| Crystal | Space group | System | Theory | Remark | Result |
|---|---|---|---|---|---|
| quartz-type GeO₂ | - | point defect B_{Ge}, net magnetization 1 μB (q = 0), 0 μB (q = -1) | DD-r2SCAN | the carrier changes its orbital on the way; one vibration describes it poorly; from an extrapolated curve; such barriers missed their lab check, and real ones can be far lower | ΔE_b for electron capture, q = 0 (classical, from potential energy curves along the configuration coordinate) 1.58 eV |
| CH₃CH₂O on Ru(0001) with 3.1 Me-amd nm⁻² preadsorbed | - | 1.59 nm² cell, Me-amd: N,N'-dimethylacetamidinate | rev-vdW-DF2 | - | shortest adsorbate-to-substrate O–Ru bond distance 2.14 Å; intra-adsorbate C–H bond length 1.10 Å; intramolecular C–C bond length of the adsorbed species 1.52 Å; intra-adsorbate C–O bond length 1.43 Å |
| orthorhombic HfO₂ | No. 29 | Mg_{Hf}–V_{O}, charge +1, spin 1/2, on the O site with 3 Hf at a mean 2.10 Å, about C1 symmetry, nucleus: Hf with 7 O at 2.09 to 2.21 Å, 2.14 Å from the atom with the most spin | PBEsol on HSE06 geometries | this charge is never the stable one; the electron may be partly the host's own | Voronoi spin population of the atom -0.010 electrons |
| cubic Al₃Sc | No. 221 | substitutional Ga solute on the Al site at a coherent (111) twin boundary, mirror twin, relative to the corresponding bulk site | RPBE on rescaled r2SCAN geometries (VASP) | not checked against measurements | site energy ΔE with a coordination shell of 8 Al and 4 Sc, 0.0 Å from the central plane of the planar defect -0.028 eV; site energy ΔE with a coordination shell of 8 Al and 4 Sc, 2.3 Å from the central plane of the planar defect 0.020 eV |
| SiH₂I₂ on Si-terminated tetragonal WSi₂(112) in the presence of preadsorbed fluorine (14.5 × 10¹⁴ atoms/cm²) | - | slab area 1.24 × 10⁻¹⁴ cm² per cell | RPBE//rev-vdW-DF2 | the same calculation in rev-vdW-DF2 missed its lab check on clean surfaces; the surface itself rearranges; the layer rearranges into a lower form than its reference; may include a further rebuilding of the surface | adsorption energy ΔE_ads (exothermic negative) 0.28 eV; weakening of adsorption relative to the clean surface (positive if weaker) 0.10 eV |
| third transition state (TS3) in the aqueous cleavage of the Si-Si bond of Si(OH)₃-Si(SiH₃)₃, a cluster model of silicon, by HF₂⁻ | - | 3 further explicit waters, etchant at 1 mol/L, associative path; at this point: 3 H transfers | ωB97M-V/SMD//B3LYP-D4 | - | q_IAO(central Si) 1.96 e; intrinsic atomic orbital (IAO) charge of the departing silicon -0.33 e |
| HBr-modified a-InGaZnO₄ (3.4 HBr per nm² added to the bare surface) | - | recoil ejection of Br from the surface, bromine at the very top of the slab, attached through 1 Br–In bond, recoiling perpendicularly outward, 0 K, 1.16 nm² cell | PBEsol on r2SCAN geometries | not checked against measurements; a learned potential made the glass | unrelaxed binding energy of Br (cost of removal as a neutral atom, all atoms fixed) 3.66 eV |
| CHOH* → HCO* + H* on Si-terminated HfSi(210) (b < c < a) | - | - | harmonic transition-state theory on optB88-vdW//rev-vdW-DF2 | the same calculation in rev-vdW-DF2 missed its lab check on barriers | log₁₀ of the forward rate constant k_f (s⁻¹) at 200 °C 6.1; log₁₀ of the forward rate constant k_f (s⁻¹) at 300 °C 7.3; log₁₀ of the forward rate constant k_f (s⁻¹) at 400 °C 8.1; log10(k_rev/s⁻¹) at 300 °C, per site at unit coverages 1.7 |
| M-phase (P21/c) HfO₂ (1̄11) film with 6 layers of metal ions and vacuum on both sides | - | with 2 H2O taken up on each face, doped with 1 Ti for Hf per 44 Å² cell, dopants in the outermost cation layer | PBEsol on r2SCAN+rVV10 geometries | the same calculation in r2SCAN+rVV10 missed its lab check | segregation energy ΔE_seg with respect to the slab's middle layers (negative values favour segregation) -0.133 eV per Ti |
| the aqueous cleavage of the Ge-Si bond of Ge(OH)F2-SiH3 (a cluster model of SiGe) by HF2⁻ | - | 3 further explicit waters, etchant at 1 mol/L, associative path | ωB97M-V/SMD//B3LYP-D4 | this method missed its lab check; the change with temperature is unreliable; ωB97M-V's barriers for Ge and SiGe are far above those from measured etch rates | Gibbs free energy barrier at 80 °C (largest rise from the reactants or any preceding minimum, including off-path minima) 158.0 kJ/mol; log10 k (Eyring, per bond, k in s⁻¹, 80 °C, 1 M etchant) -10.5 |
| wurtzite GaN | - | Fe_{Ga}–Nᵢ, charge 0, spin 2, about Cs symmetry, nucleus: N with 3 Ga at 1.92 to 1.95 Å and 1 Fe at 1.99 Å, 1.99 Å from the atom with the most spin, mean of 2 alike | HSE06 | - | a_iso(¹⁴N) 5.27 MHz; nitrogen-14 anisotropic hyperfine parameter (A∥ − a)/2 0.94 MHz; C_Q(¹⁴N) -0.71 MHz; η_EFG 0.56; Voronoi spin population of the atom 0.114 electrons; integrated s spin density inside the atomic PAW sphere 0.008 electrons |
| cubic Mo | No. 229 | cleavage fracture on a (100) plane decorated with Zn_Mo substitutional defects, 2.52 Zn atoms/nm² (1 per 4 primitive surface cells), charge-neutral supercell, cleaved between atomic layers 1.58 Å apart | PBEsol on rescaled r2SCAN geometries | the same calculation in r2SCAN missed its lab check; may be of another magnetic state | change in relaxed ideal work of fracture per Zn atom (energy at the new surface minus that in the bulk, negative if embrittling) -1.99 eV; relative change in relaxed work of separation with respect to the pure crystal -11.5 % |